Calculated properties

- SrPb2Te3 (space group P-3m1): SOGGA hole mass (harmonic mean over directions) 0.226 m_e, shear modulus (Hill average) 23.70 GPa, Young's modulus (Hill average) 59.98 GPa, elastic constant C11 72.34 GPa, elastic constant C12 19.95 GPa
- CaTaNO2 (space group I4/mcm): DFT (PBEsol) hole mass (harmonic mean over directions) 0.402 m_e, shear modulus (Hill average) 125.8 GPa, Young's modulus (Hill average) 310.7 GPa, elastic constant C11 304.4 GPa, elastic constant C12 124.8 GPa
- SrRuFeO6 (space group P312): r2SCAN+rVV10 (remark: doubtful: the gap is so narrow that the bands may be inverted) hole mass (harmonic mean over directions) 3.055 m_e
- Cs2HfBr2Cl3I (space group Fmm2): r2SCAN meta-GGA hole mass (harmonic mean over directions) 0.873 m_e, shear modulus (Hill average) 6.04 GPa, Young's modulus (Hill average) 15.25 GPa, energy of mixing from Cs2HfBr5I and Cs2HfCl5I in the I4mm structure 2.215 meV/atom, Poisson's ratio (Hill average) 0.263, longitudinal speed of sound in a polycrystal 2.105 km/s
- InAlGa3P3As2 (space group Cm): r2SCAN meta-GGA hole mass (harmonic mean over directions) 0.226 m_e, energy of mixing from InAl4P3As2 and InGa4P3As2 in the Imm2 structure 5.523 meV/atom
- YGaO3 (space group R-3c): SCAN+rVV10 (remark: doubtful) hole mass (harmonic mean over directions) 1.533 m_e
- Ta3Mn3Co3AlGa2 (space group Imm2): r2SCAN+rVV10 (remark: doubtful: the gap is so narrow that the bands may be inverted) hole mass (harmonic mean over directions) 0.486 m_e
- CsKLi2Cd2O4 (space group Cm): DFT (PBEsol) (remark: doubtful: two programs disagree under PBEsol) hole mass (harmonic mean over directions) 2.163 m_e
- CaCdV2O7 (space group C2): MVS (remark: doubtful) hole mass (harmonic mean over directions) 3.317 m_e
- TlKS (space group Pnma): r2SCAN meta-GGA hole mass (harmonic mean over directions) 1.876 m_e, median energy of the optical transitions 4.624 eV
- Mg2GaAl2InO8 (space group Cm): BEEF-vdW (remark: doubtful) hole mass (harmonic mean over directions) 2.066 m_e
- ZrTeS4 (space group C2/m), isolated sheet, thickness 1 layer: MS-B86bl (remark: doubtful) hole mass (harmonic mean over directions) 0.322 m_e
- SrMg5S6 (space group C2/m): DFT (PBEsol) hole mass (harmonic mean over directions) 0.499 m_e
- Mg3Zn3S5Se (space group Cm): mTASK hole mass (harmonic mean over directions) 0.648 m_e
- SrCaMgPSb (space group Cmc2_1): r2SCAN meta-GGA hole mass (harmonic mean over directions) 0.487 m_e
- Ag2SiS3 (space group Cmc2_1): r2SCAN meta-GGA hole mass (harmonic mean over directions) 1.090 m_e, median energy of the optical transitions 5.958 eV
- YAlNb2O8 (space group C2): MS2 (remark: doubtful) hole mass (harmonic mean over directions) 2.521 m_e
- nickel dichloride (NiCl2) (space group P6_3mc), isolated sheet, 3-layer: TASK hole mass (harmonic mean over directions) 0.921 m_e, largest spin moment on one atom 1.594 μB
- diarsenic trioxide (As2O3) (space group C2), isolated sheet, 4-layer: DFT-LDA hole mass (harmonic mean over directions) 1.010 m_e
- Ga3Al2P2Sb3 (space group Cm): DFT (PBEsol) hole mass (harmonic mean over directions) 0.241 m_e, shear modulus (Hill average) 36.56 GPa, Young's modulus (Hill average) 92.13 GPa, Poisson's ratio (Hill average) 0.260, Vickers hardness (empirical estimate) 5.521 GPa
- Ga4TeSeS2, isolated sheet: vdW-DF-cx hole mass (harmonic mean over directions) 0.224 m_e
- CdGa2GeN4 (space group I-42m): vdW-DF2 (remark: doubtful) hole mass (harmonic mean over directions) 0.209 m_e
- Mg3Hf2TiN6 (space group C2/m): r2SCAN meta-GGA hole mass (harmonic mean over directions) 0.453 m_e
- Sr2YSbO6 (space group R-3): DFT (PBEsol) (remark: doubtful) hole mass (harmonic mean over directions) 3.542 m_e